First-principles data

compound, system, theory, remark, result
amorphous indium gallium oxide with an atomic In:Ga ratio of 1:1, pristine structure, HSE06 on r2SCAN geometries, "such values missed their lab check, which had only other elements; a learned potential made the glass", mean size of the quadrupole coupling C_Q of ¹¹⁵In (mean over 8 quenched samples) 226 MHz; mean size of the quadrupole coupling C_Q of ¹¹⁵In (lowest of 8 quenched samples) 203 MHz; mean size of the quadrupole coupling C_Q of ¹¹⁵In (highest of 8 quenched samples) 240 MHz; scatter (1σ) of the mean size of the quadrupole coupling C_Q of ¹¹⁵In (over 8 quenched samples) 10 MHz
amorphous In-Zn oxide (In:Zn = 1:1), "36 In atoms, defect-free, quenched sample 5", r2SCAN with semicore states, "such values missed their lab check, which had only other elements; a learned potential made the glass", mean size of the quadrupole coupling C_Q of ¹¹⁵In (over all) 193 MHz; mean size of the quadrupole coupling C_Q of ¹¹⁵In (over the 16 bonded to 5 O) 216 MHz; mean size of the quadrupole coupling C_Q of ¹¹⁵In (over the 19 bonded to 6 O) 171 MHz